Simulation summary

CaBi2O6 in P-31m, no. 162; r2SCAN meta-GGA; depth of the self-trapped hole's level 1.46 eV; hole self-trapping energy 0.51 eV
tau1-Fe3Al3Si2; r2SCAN meta-GGA; shear modulus 105 GPa; Young's modulus 255 GPa
CoFe5N6 in C2, no. 5, (10-2) surface plane; r2SCAN meta-GGA; work function 4.63 eV
Nb3O4N2 in P42/n, no. 86; r2SCAN meta-GGA; shear modulus 99 GPa; Young's modulus 256 GPa
CoAlO3 in P21/c, no. 14; r2SCAN meta-GGA; density 5.25 g/cm³; cohesive energy 5.67 eV/atom
LiTa3Si6N12 in P63/mcm, no. 193; r2SCAN meta-GGA; density 6.23 g/cm³; energy above competing phases 116 meV/atom; cohesive energy 6.24 eV/atom; states at Fermi level 0.17 per eV per atom
Ni2Pt7 in P-31m, no. 162, (0001) surface plane; RPBE; adsorption energy of H by RPBE -0.11 eV
Hf3Se2 in I4/mmm, no. 139; optB86b-vdW; energy of formation -0.96 eV/atom
Pt2Sc2O7 in Fd-3m; r2SCAN meta-GGA; density 8.20 g/cm³; energy above competing phases -57 meV/atom; cohesive energy 5.72 eV/atom
CsMoReO7 in Cc, no. 9, (061) surface plane; r²SCAN+U+rVV10 (remark: perhaps lowered by a distortion); surface energy 0.60 J/m2
B4As3S4 in P-3, no. 147, (0001) surface plane; r²SCAN+rVV10; surface energy 0.13 J/m2
Cu3Al2IrO6 in C2/m, no. 12; r²SCAN+U; volume 10.6 Å³/atom